{"formula": "bare β-Si3N4(0001)", "case": "reaction H2O → OH* + H* (dissociative adsorption), 1.50 nm² cell", "xc": "r2SCAN+rVV10", "vacuum-aligned highest occupied eigenvalue of the initial slab [eV]": -6.21, "E_LUMO of the slab vs. vacuum (before the step) [eV]": -3.34}
{"formula": "α-cristobalite SiO2(101) surface with a coverage of 4.9 Cl/nm²", "case": "etch step (*O)2SiCl2 + HF(g) → (*O)SiCl2F + *OH (HF breaking the Si-O back bond; once the site has reacted with 1 HCl), 1.63 nm² cell", "xc": "r2SCAN+rVV10", "pre-reaction highest occupied energy level of the slab with respect to vacuum [eV]": -8.29, "energy of the lowest unoccupied state of the initial slab, referenced to vacuum [eV]": -1.85, "dipole change Δμ per cell along the outward surface normal (TS minus starting surface) [e Å]": -0.01}
{"formula": "non-crystalline InGaZnO4 bearing 6.9 surface OH groups per nm²", "case": "reaction O-H* + HfCp(NMe2)3 → O-Hf(C5H5)(NMe2)2* + HNMe2 (first ligand exchange), 1.16 nm² cell", "xc": "r2SCAN+rVV10", "remark": "one patch of a glass that a learned potential made", "vacuum-aligned highest occupied eigenvalue of the initial slab [eV]": -5.87, "E_LUMO of the slab vs. vacuum (before the step) [eV]": -4.00, "outward dipole change Δμ per cell (TS − initial surface) [e Å]": 0.01, "q_Hirshfeld(reacting Hf) at the TS [e]": 0.89}
{"formula": "Si(110) slab with the remaining surface sites capped by H atoms", "case": "reaction PH2* + H* → PH* + H2(g) (elimination from an adsorbed fragment; the group's H leaves with the other site's H) at two bonded surface atoms (Ge-PH2 and Ge-H), 1.25 nm² cell", "xc": "r2SCAN+rVV10", "remark": "its k-points omit Γ, so the gap may be too wide", "vacuum-aligned highest occupied eigenvalue of the initial slab [eV]": -5.29, "E_LUMO of the slab vs. vacuum (before the step) [eV]": -3.25}
{"formula": "(111) surface of germanium with every outermost atom terminated by a single hydrogen atom", "case": "etch step (*Ge)GeF3 + HF(g) + HF(g) → *GeH + GeF4(g) + HF(g) (HF breaking the last Ge-Ge back bond, with a second HF as the proton's relay; once the site has reacted with 2 HF), 1.25 nm² cell", "xc": "r2SCAN+rVV10", "remark": "its k-points omit Γ, so the gap may be too wide", "pre-reaction highest occupied energy level of the slab with respect to vacuum [eV]": -5.45, "energy of the lowest unoccupied state of the initial slab, referenced to vacuum [eV]": -3.98}
{"formula": "(111) surface of silicon with every outermost atom terminated by a single hydrogen atom", "case": "etch step H2O2(g) → H2O (near the surface, with no covalent bond to it) + O (on a further Si), with the surface's Si-Si parted, and Si-H formed (the first reaction of H2O2 near the Si-Si back bond of (*Si)3Si(OH)), 1.15 nm² cell", "xc": "r2SCAN+rVV10", "remark": "its k-points omit Γ, so the gap may be too wide", "pre-reaction highest occupied energy level of the slab with respect to vacuum [eV]": -4.98, "energy of the lowest unoccupied state of the initial slab, referenced to vacuum [eV]": -3.56}
{"formula": "bare (110)-oriented In0.5Ga0.5As substrate", "case": "etch step CH3F(g) → CH3 (on 1 As) + F (on 1 Ga) (CH3F breaking its C-F bond), 1.46 nm² cell", "xc": "r2SCAN+rVV10", "remark": "its k-points omit Γ, so the gap may be too wide; the alloy is an ordered stand-in", "pre-reaction highest occupied energy level of the slab with respect to vacuum [eV]": -5.39, "energy of the lowest unoccupied state of the initial slab, referenced to vacuum [eV]": -3.75}